Computed values

* β-GaAgO₂: DFT (r2SCAN) ρ 6.39 g cm⁻³, E_coh 4.18 eV per atom
* HfSrAs₂ (R3̄m, rhombohedral): r2SCAN+rVV10 ρ 7.11 g cm⁻³, energy relative to competing phases -100 meV per atom, E_coh 5.04 eV per atom, electronic density of states at the Fermi level N(E_F) 0.11 per eV per atom
* Zn₄Au₃Rb₃ (P3̄m1, trigonal): DFT (r2SCAN) ρ 6.12 g cm⁻³, energy relative to competing phases 19 meV per atom, E_coh 2.06 eV per atom, electronic density of states at the Fermi level N(E_F) 0.25 per eV per atom
* CdTi₃N (Pm3̄m, cubic): DFT (r2SCAN) ρ 6.19 g cm⁻³, energy relative to competing phases 8 meV per atom, E_coh 4.88 eV per atom, electronic density of states at the Fermi level N(E_F) 0.61 per eV per atom
* AlNb₂Ti₃ (P3̄m1, trigonal): DFT (r2SCAN) ρ 5.77 g cm⁻³, energy relative to competing phases 56 meV per atom, E_coh 5.21 eV per atom, electronic density of states at the Fermi level N(E_F) 0.64 per eV per atom
* ZnCdAs₄ (P2₁/c, monoclinic): DFT (r2SCAN) ρ 5.24 g cm⁻³, energy relative to competing phases -6 meV per atom, E_coh 2.53 eV per atom
* InAc₅Te₄ (I4/m, tetragonal): r2SCAN+rVV10 ρ 7.67 g cm⁻³, energy relative to competing phases -1 meV per atom, E_coh 4.73 eV per atom, electronic density of states at the Fermi level N(E_F) 0.39 per eV per atom
* LiMgCrP₂O₈ (Cm, monoclinic): r2SCAN+U ρ 3.47 g cm⁻³, energy relative to competing phases 16 meV per atom